Compound  Symmetry  Case  Theory  Remark  Nuclear quadrupole coupling constant (NQCC) of gallium-69 [MHz]  Voronoi atomic spin population ρ [electrons]
GaN (gallium nitride)  -  antisite gallium on the nitrogen sublattice (GaN), charge +1, spin 3/2, about C3v symmetry, nucleus: Ga with 4 Ga at 2.33 to 2.34 Å, part of the defect and with the most spin  PBEsol on HSE06 geometries  -  -0.27  0.990
β-Ga2O3  C2/m  vacancy of Ga, charge -1, spin 1, on the Ga site with 4 O at a mean 1.84 Å, about C2h symmetry, nucleus: Ga with 6 O at 1.93 to 2.10 Å, 3.47 Å from the atom with the most spin, mean of 2 alike  DD-PBE0 on HSE06 geometries  -  12.8  -0.001
InGaZnO4 (IGZO)  No. 10  aluminum substituting for zinc paired with the zinc vacancy (AlZn–VZn), Ga and Zn ordered in rows, charge 0, spin 1/2, about C1 symmetry, nucleus: Ga with 4 O at 1.87 to 1.88 Å, 2.36 Å from the atom with the most spin  DD-PBE0 on HSE06 geometries  this charge is never the stable one  -10.9  -0.006